Calculated properties

ScAlGe, (100) film, about 8 Å thick (on the ordered crystal's own axes) by GGA-PBEsol => unit-cell edge length a 3.930 Å, cell length b 6.590 Å, average nearest-neighbor distance ⟨d_NN⟩ 2.636 Å, thickness t measured between outermost atomic centres 6.601 Å
Ta2PdS6 [C2/m], Te substituting for S (site 2 of 3), 1 in 18 by HSE12 => DOS near E_F (about ±0.4 eV) 0.019 states/eV per atom
V3S4 [C2/m] by HSE06 => total magnetic moment per atom 0.29 Bohr magnetons per atom
Os2PuSi2(100) [No. 139], 4.1 Å thick film by PBEsol+SOC => workfunction 4.44 eV
Mg2LaZn2, (100) film, about 9 Å thick (on the ordered crystal's own axes), with Ce for the outermost La by LDA => computed band gap E_g 0.00 eV
Hf4SSe6Te [No. 8] by rVV10 => E_f -1.26 eV per atom
Sc3Ir2Ni [P4/mmm], (101) surface, 12.0 Å film by r²SCAN => surface energy γ 2.18 J/m²
ZnMg2O3 [No. 15] by GGA-PBEsol => E_f -2.35 eV per atom
AlAgMg6(100) [No. 139], 11.2 Å thick film by LDA => workfunction 3.85 eV
Co4InSe8 [F-43m], neutral Se vacancy (4-fold site), 26-atom cell by HSE06 => DOS near E_F (about ±0.4 eV) 0.322 states/eV per atom
Sc4GeBiTe2 [No. 10] by r²SCAN => average distance from Sc to its 6 nearest neighbors 2.925 Å
Y3PtAuAgIn3 [P3], neutral H interstitial, 27-atom cell by r²SCAN => DOS near E_F (about ±0.4 eV) 0.344 states/eV per atom
Zn5Co6Hf, (010) surface slab, film thickness ~12 Å, {110}-oriented with respect to the parent cubic axes, Hg in place of the outermost Zn by HSE06 => total magnetic moment per atom 0.77 Bohr magnetons per atom
CoCrB [No. 69] by HSE06 => total magnetic moment per atom 0.67 Bohr magnetons per atom
Ga3AuSc4 [No. 123] by r²SCAN => volume 18.9 Å3/atom
DyRbO2(11-20) [No. 166], 6.9 Å thick film by GGA-PBEsol => computed band gap E_g 0.00 eV
NbScAs [No. 69] by r2SCAN-L => DOS near E_F (about ±0.4 eV) 0.676 states/eV per atom
BiAcLi2RbSb [No. 12] by r²SCAN => orientationally averaged effective hole mass (harmonic average) 0.279 m_0, polycrystalline shear modulus in the Voigt-Reuss-Hill approximation 19.47 GPa, Hill-averaged Young's modulus 46.08 GPa, alloy formation enthalpy from the P-3m1 parent compounds RbLi2AcBi2 and RbLi2AcSb2 0.746 meV/atom, Poisson's ratio ν_H in the Hill approximation 0.183, longitudinal wave velocity of the polycrystalline aggregate 3.019 km/s
PbSnPo2 [R-3m], (11-20) surface, 9.2 Å film by HISS => computed band gap E_g 0.82 eV
Ag3As2O8 [P-1], neutral Ag vacancy (4-fold site), 26-atom cell by r²SCAN => mean outward NN displacement Δr around the defect 0.048 Å, max. displacement of host atoms 0.494 Å
HfSnSSe3 [Pm], sheet, 2 layers by r2SCAN+D3(BJ) => average nearest-neighbor distance ⟨d_NN⟩ 2.614 Å, thickness t measured between outermost atomic centres 9.323 Å, average interlayer spacing 6.187 Å
Au6Ag5In [Immm] by r²SCAN => DOS near E_F (about ±0.4 eV) 0.269 states/eV per atom
Al7Ag4(001) [No. 12], 19.7 Å thick film by GGA-PBEsol => DOS near E_F (about ±0.2 eV) 0.330 states/eV per atom
In4ScY3(110) [No. 123], 5.1 Å thick film by AM05 => DOS near E_F (about ±0.2 eV) 1.208 states/eV per atom